Simulation summary

According to B2GP-PLYP-D3(BJ)//ωB97X-D3(BJ), gas-phase CO⁺ formation via e⁻ + InF3(CO) → InF3 + CO⁺ + 2e⁻ (remark: not checked against measurements) has a thermochemical threshold energy at 0 K of 14.55 eV.
At the HSE06 on r2SCAN geometries level, an O atom (bonded to 4 Zn; to 1 In and 3 Zn without the defect; 3.55 Å from the defect) at an O vacancy holding one H (charge +1; as H on metal; the missing O was bonded to 4 Zn; nearest metals Zn at 2.0 Å, Zn at 2.0 Å, Zn at 2.0 Å, Zn at 3.0 Å and Zn at 3.4 Å) in a-In–Ga–Zn–O with cation ratio In:Ga:Zn = 1:1:4 (remark: such values missed their lab check; a learned potential made the glass) shows a quadrupole coupling C_Q of ¹⁷O of -1.51 MHz.
At the DFT-HSE06 level, a Mo interstitial defect in wurtzite gallium nitride (ground-state configuration in each charge state) (remark: not checked against measurements) shows a transition level above the valence band top at a hydrostatic volume change of -1.5% (+2/+1) of 2.409 eV, a transition level above the valence band top at a hydrostatic volume change of +1.5% (+2/+1) of 2.418 eV, a transition level above the valence band top at -2% biaxial strain in the (001) plane (+2/+1) of 2.361 eV, a transition level above the valence band top at +2% biaxial strain in the (001) plane (+2/+1) of 2.277 eV, a transition level above the valence band top at -1% strain under uniaxial stress along [100] in the most favourable orientation (+2/+1) of 2.395 eV and a transition level above the valence band top at +1% strain under uniaxial stress along [100] in the most favourable orientation (+2/+1) of 2.421 eV.
At the transition-state theory on optB88-vdW//r2SCAN+rVV10 level, the reaction Ru(chd)(CO)3 → Ru(chd)(CO)2* + CO* (Ru(chd)(CO)3 = tricarbonyl(1,3-cyclohexadiene)ruthenium) at a full inhibitor layer of ethanol (bound by EtOH → C2H5O* + ½ H2; 5.7 per nm²) on clean ruthenium (0001) surface (supercell area 1.57 nm², p_gas = 10 Pa) (remark: not checked against measurements; a spectator ligand has slipped on or left its metal; from a constrained structure, not a true saddle; the inhibitors move aside, over an unknown barrier; the top may be a constrained point on the way into the layer; with estimated vibrations) shows a log10 of the reverse rate constant in s⁻¹ (250 °C) of -4.2.
At the harmonic transition-state theory on optB88-vdW//rev-vdW-DF2 level, breakdown of CH3OH already adsorbed on Al/Ir-terminated IrAl(110) into CH3* and OH* (remark: the same calculation in rev-vdW-DF2 missed its lab check on barriers) shows a log10 of the forward rate constant in s⁻¹ (200 °C) of -1.7, a log10 of the forward rate constant in s⁻¹ (300 °C) of 1.0, a log10 of the forward rate constant in s⁻¹ (400 °C) of 2.9, a log10 of the backward rate constant in s⁻¹ (300 °C, per site at unit coverages) of -4.9 and a log10 of the reaction probability per collision from the gas (300 °C) of -8.4.
According to PBEsol on HSE06 geometries, interstitial N in beta-silicon nitride (charge 0, spin 1/2, about Cs symmetry, nucleus: Si with 5 N at 1.74 to 1.83 Å, 1.83 Å from the atom with the most spin) (remark: the isotropic part lacks core polarization) has an isotropic ²⁹Si hyperfine coupling a of 9.48 MHz and an axial ²⁹Si hyperfine coupling b (A∥ = a + 2b) of 0.96 MHz.
At the RPBE level, CH3 adsorbate on the clean (110) surface of molybdenum (molecular adsorption, coverage 0.89 nm⁻²) (remark: the same calculation in r2SCAN+rVV10 missed its lab check) shows an adsorption energy (negative if bound) of -2.07 eV.
According to r2SCAN-D4//ωB97X-D3(BJ), the gas-phase ion-pair dissociation e⁻ + WFCl5 → WCl5⁺ + F⁻ + e⁻ (remark: not checked against measurements) has a thermochemical threshold energy at 0 K of 9.19 eV.
At the DFT-HSE06 level, gallium adatom on a single layer of GaSe in vacuum, with no substrate (remark: not checked against measurements) shows a binding energy of the free neutral atom to the sheet (positive if bound) of 0.58 eV.
At the ωB97M-V//ωB97X-D3(BJ) level, gaseous SnF(NH2) (name: amidofluorotin) shows a ground-state spin multiplicity of 1.
At the a collision-limit estimate on r2SCAN-D4//PBE0-D3(BJ) level, the gas-phase reaction GeCl2(NMe3) → GeCl2 + NMe3 (remark: not checked against measurements) shows a log10 of an upper bound on the high-pressure rate constant in s⁻¹ (200 °C) of 6.0, a log10 of an upper bound on the high-pressure rate constant in s⁻¹ (300 °C) of 8.2 and a log10 of an upper bound on the high-pressure rate constant in s⁻¹ (400 °C) of 9.6.
According to rev-vdW-DF2, CH3CH2CH2 adsorbed on Si-terminated C49-TiSi2(021) (axes a < c < b) has a shortest bond from adsorbate C to surface Si of 1.92 Å, a shortest bond from adsorbate H to surface Ti of 2.11 Å and a C-C bond length within the adsorbate of 1.53 Å.